Relaxed structures from a DFT study of CdTe (F-43m); in shear on (110) along [001]

They can include metastable forms, forms that only their symmetry keeps from distorting, and reference structures, such as a clean host or a free molecule. Many lattices were held, and may come from another functional.

The crystal (CdTe), relaxed in r2SCAN with its shear strain held at 1.4% and its other strains free:
{"group": "Cm", "cell": {"a": 7.973, "b": 4.635, "c": 4.634, "beta": 124.72}, "sites": [["Cd", "2a", 0, 0, 0.9981], ["Te", "2a", 0.25, 0.5, 0.2519]]}

The crystal (CdTe), relaxed in r2SCAN with its shear strain held at 3.5% and its other strains free:
{"group": "Cm", "cell": {"a": 7.892, "b": 4.635, "c": 4.638, "beta": 123.96}, "sites": [["Cd", "2a", 0, 0, 0.9951], ["Te", "2a", 0.25, 0.5, 0.2549]]}

The crystal (CdTe), relaxed in r2SCAN with its shear strain held at 7% and its other strains free:
{"group": "Cm", "cell": {"a": 7.742, "b": 4.646, "c": 4.646, "beta": 122.77}, "sites": [["Cd", "2a", 0.0005, 0, 0.9907], ["Te", "2a", 0.2495, 0.5, 0.2593]]}

The crystal (CdTe), relaxed in r2SCAN with its shear strain held at 10.5% and its other strains free:
{"group": "Cm", "cell": {"a": 7.584, "b": 4.662, "c": 4.663, "beta": 121.71}, "sites": [["Cd", "2a", 0.0012, 0, 0.9866], ["Te", "2a", 0.2488, 0.5, 0.2634]]}

The crystal (CdTe), relaxed in r2SCAN with its shear strain held at 14% and its other strains free:
{"group": "Cm", "cell": {"a": 7.417, "b": 4.684, "c": 4.686, "beta": 120.77}, "sites": [["Cd", "2a", 0.0021, 0, 0.9827], ["Te", "2a", 0.2479, 0.5, 0.2673]]}

The crystal (CdTe), relaxed in r2SCAN with its shear strain held at 17.5% and its other strains free:
{"group": "Cm", "cell": {"a": 7.232, "b": 4.72, "c": 4.723, "beta": 120.16}, "sites": [["Cd", "2a", 0.0033, 0, 0.9792], ["Te", "2a", 0.2467, 0.5, 0.2708]]}

The crystal (CdTe), relaxed in r2SCAN with its shear strain held at 21% and its other strains free:
{"group": "Cm", "cell": {"a": 7.019, "b": 4.777, "c": 4.783, "beta": 120.11}, "sites": [["Cd", "2a", 0.0046, 0, 0.9764], ["Te", "2a", 0.2454, 0.5, 0.2736]]}

The crystal (CdTe), relaxed in r2SCAN with its shear strain held at 24.5% and its other strains free:
{"group": "Cm", "cell": {"a": 6.721, "b": 4.903, "c": 4.906, "beta": 121.86}, "sites": [["Cd", "2a", 0.0064, 0, 0.9755], ["Te", "2a", 0.2436, 0.5, 0.2745]]}

The crystal (CdTe), relaxed in r2SCAN with its shear strain held at 28% and its other strains free:
{"group": "Cm", "cell": {"a": 5.6, "b": 5.958, "c": 4.592, "beta": 126.03}, "sites": [["Cd", "2a", 0.0564, 0, 0.9909], ["Te", "2a", 0.4436, 0, 0.7591]]}

The crystal (CdTe), relaxed in r2SCAN with its shear strain held at 26.25% and its other strains free:
{"group": "Cm", "cell": {"a": 5.649, "b": 5.933, "c": 4.6, "beta": 126.79}, "sites": [["Cd", "2a", 0.0558, 0, 0.9883], ["Te", "2a", 0.4442, 0, 0.7617]]}

The crystal (CdTe), relaxed in r2SCAN with its shear strain held at 25.81% and its other strains free:
{"group": "Cm", "cell": {"a": 5.664, "b": 5.919, "c": 4.601, "beta": 126.96}, "sites": [["Cd", "2a", 0.0554, 0, 0.9875], ["Te", "2a", 0.4446, 0, 0.7625]]}

The crystal (CdTe), relaxed in r2SCAN with its shear strain held at 25.38% and its other strains free:
{"group": "Cm", "cell": {"a": 6.578, "b": 4.991, "c": 4.973, "beta": 123.59}, "sites": [["Cd", "2a", 0.0077, 0, 0.9764], ["Te", "2a", 0.2423, 0.5, 0.2736]]}

The crystal (CdTe), relaxed in PBEsol with its shear strain held at 1.4% and its other strains free:
{"group": "Cm", "cell": {"a": 7.894, "b": 4.589, "c": 4.588, "beta": 124.73}, "sites": [["Cd", "2a", 0, 0, 0.998], ["Te", "2a", 0.25, 0.5, 0.252]]}

The crystal (CdTe), relaxed in PBEsol with its shear strain held at 3.5% and its other strains free:
{"group": "Cm", "cell": {"a": 7.809, "b": 4.593, "c": 4.591, "beta": 123.98}, "sites": [["Cd", "2a", 0.0002, 0, 0.9952], ["Te", "2a", 0.2498, 0.5, 0.2548]]}

The crystal (CdTe), relaxed in PBEsol with its shear strain held at 7% and its other strains free:
{"group": "Cm", "cell": {"a": 7.663, "b": 4.6, "c": 4.602, "beta": 122.8}, "sites": [["Cd", "2a", 0.0005, 0, 0.9905], ["Te", "2a", 0.2495, 0.5, 0.2595]]}

The crystal (CdTe), relaxed in PBEsol with its shear strain held at 10.5% and its other strains free:
{"group": "Cm", "cell": {"a": 7.508, "b": 4.615, "c": 4.618, "beta": 121.72}, "sites": [["Cd", "2a", 0.0011, 0, 0.9861], ["Te", "2a", 0.2489, 0.5, 0.2639]]}

The crystal (CdTe), relaxed in PBEsol with its shear strain held at 14% and its other strains free:
{"group": "Cm", "cell": {"a": 7.335, "b": 4.641, "c": 4.643, "beta": 120.87}, "sites": [["Cd", "2a", 0.002, 0, 0.9822], ["Te", "2a", 0.248, 0.5, 0.2678]]}

The crystal (CdTe), relaxed in PBEsol with its shear strain held at 17.5% and its other strains free:
{"group": "Cm", "cell": {"a": 7.147, "b": 4.677, "c": 4.681, "beta": 120.31}, "sites": [["Cd", "2a", 0.0031, 0, 0.9786], ["Te", "2a", 0.2469, 0.5, 0.2714]]}

The crystal (CdTe), relaxed in PBEsol with its shear strain held at 21% and its other strains free:
{"group": "Cm", "cell": {"a": 6.934, "b": 4.733, "c": 4.739, "beta": 120.27}, "sites": [["Cd", "2a", 0.0045, 0, 0.9757], ["Te", "2a", 0.2455, 0.5, 0.2743]]}

The crystal (CdTe), relaxed in PBEsol with its shear strain held at 25.38% and its other strains free:
{"group": "Cm", "cell": {"a": 6.494, "b": 4.943, "c": 4.921, "beta": 123.73}, "sites": [["Cd", "2a", 0.0079, 0, 0.9753], ["Te", "2a", 0.2421, 0.5, 0.2747]]}

The crystal (CdTe), relaxed in PBEsol with its shear strain held at 24.5% and its other strains free:
{"group": "Cm", "cell": {"a": 6.637, "b": 4.856, "c": 4.85, "beta": 121.9}, "sites": [["Cd", "2a", 0.0068, 0, 0.9744], ["Te", "2a", 0.2432, 0.5, 0.2756]]}

The crystal (CdTe), relaxed in RPBE with its shear strain held at 1.4% and its other strains free:
{"group": "Cm", "cell": {"a": 8.172, "b": 4.75, "c": 4.75, "beta": 124.73}, "sites": [["Cd", "2a", 0, 0, 0.9984], ["Te", "2a", 0.25, 0.5, 0.2516]]}

The crystal (CdTe), relaxed in RPBE with its shear strain held at 3.5% and its other strains free:
{"group": "Cm", "cell": {"a": 8.09, "b": 4.75, "c": 4.754, "beta": 123.96}, "sites": [["Cd", "2a", 0, 0, 0.9958], ["Te", "2a", 0.25, 0.5, 0.2542]]}

The crystal (CdTe), relaxed in RPBE with its shear strain held at 7% and its other strains free:
{"group": "Cm", "cell": {"a": 7.941, "b": 4.759, "c": 4.766, "beta": 122.78}, "sites": [["Cd", "2a", 0.0003, 0, 0.992], ["Te", "2a", 0.2497, 0.5, 0.258]]}

The crystal (CdTe), relaxed in RPBE with its shear strain held at 10.5% and its other strains free:
{"group": "Cm", "cell": {"a": 7.784, "b": 4.776, "c": 4.784, "beta": 121.7}, "sites": [["Cd", "2a", 0.0011, 0, 0.9887], ["Te", "2a", 0.2489, 0.5, 0.2613]]}

The crystal (CdTe), relaxed in RPBE with its shear strain held at 14% and its other strains free:
{"group": "Cm", "cell": {"a": 7.621, "b": 4.799, "c": 4.811, "beta": 120.75}, "sites": [["Cd", "2a", 0.002, 0, 0.9856], ["Te", "2a", 0.248, 0.5, 0.2644]]}

The crystal (CdTe), relaxed in RPBE with its shear strain held at 17.5% and its other strains free:
{"group": "Cm", "cell": {"a": 7.447, "b": 4.828, "c": 4.852, "beta": 120.07}, "sites": [["Cd", "2a", 0.003, 0, 0.9828], ["Te", "2a", 0.247, 0.5, 0.2672]]}

The crystal (CdTe), relaxed in RPBE with its shear strain held at 21% and its other strains free:
{"group": "Cm", "cell": {"a": 7.253, "b": 4.875, "c": 4.91, "beta": 119.8}, "sites": [["Cd", "2a", 0.0042, 0, 0.9806], ["Te", "2a", 0.2458, 0.5, 0.2694]]}

The crystal (CdTe), relaxed in RPBE with its shear strain held at 24.5% and its other strains free:
{"group": "Cm", "cell": {"a": 7.034, "b": 4.944, "c": 4.995, "beta": 120.2}, "sites": [["Cd", "2a", 0.0055, 0, 0.9791], ["Te", "2a", 0.2445, 0.5, 0.2709]]}

The crystal (CdTe), relaxed in RPBE with its shear strain held at 26.25% and its other strains free:
{"group": "Cm", "cell": {"a": 6.904, "b": 4.994, "c": 5.053, "beta": 120.9}, "sites": [["Cd", "2a", 0.0062, 0, 0.9785], ["Te", "2a", 0.2438, 0.5, 0.2715]]}

The crystal (CdTe), relaxed in RPBE with its shear strain held at 31.5% and its other strains free:
{"group": "Cm", "cell": {"a": 5.601, "b": 6.246, "c": 4.718, "beta": 125.12}, "sites": [["Cd", "2a", 0.0609, 0, 0.9995], ["Te", "2a", 0.4391, 0, 0.7505]]}

The crystal (CdTe), relaxed in RPBE with its shear strain held at 29.75% and its other strains free:
{"group": "Cm", "cell": {"a": 5.672, "b": 6.147, "c": 4.722, "beta": 125.68}, "sites": [["Cd", "2a", 0.0595, 0, 0.9962], ["Te", "2a", 0.4405, 0, 0.7538]]}

The crystal (CdTe), relaxed in RPBE with its shear strain held at 28.88% and its other strains free:
{"group": "Cm", "cell": {"a": 6.538, "b": 5.2, "c": 5.207, "beta": 124.92}, "sites": [["Cd", "2a", 0.009, 0, 0.9784], ["Te", "2a", 0.241, 0.5, 0.2716]]}

The crystal (CdTe), relaxed in RPBE with its shear strain held at 28% and its other strains free:
{"group": "Cm", "cell": {"a": 6.712, "b": 5.089, "c": 5.138, "beta": 122.68}, "sites": [["Cd", "2a", 0.0076, 0, 0.9783], ["Te", "2a", 0.2424, 0.5, 0.2717]]}
